First-principles data

According to r²SCAN, Mo₅B₃ (space group I4/mcm) has a V/N of 11.7 Å3/atom.
According to r2SCAN+rVV10, RbCuTe₃ (space group P2₁/c) has a V/N of 34.0 Å3/atom.